Computed values

Within HSE06@PBE, R-niobia is found to have a calculated bandgap of 4.05 eV. Experiment gives Nb2O5 (amorphous) a band gap of 3.4 eV.

Within MACE-MPA-0 (machine-learned potential), WMoNi3Al7 (space group P312) is found to have an E$_{f}$ of -0.21 eV per atom.

Within PBE, lanthanum lutetium oxide (space group P3m1) (remark: doubtful) is found to have a CBM effective mass of 1.28 m₀.

hcp cobalt metal (pressure: 5 GPa) was studied in LDA, where its calculated bandgap equals 0.00 eV. In experiments on Co (P63/mmc) at ambient pressure, the band gap is 0 eV (a metal, no gap).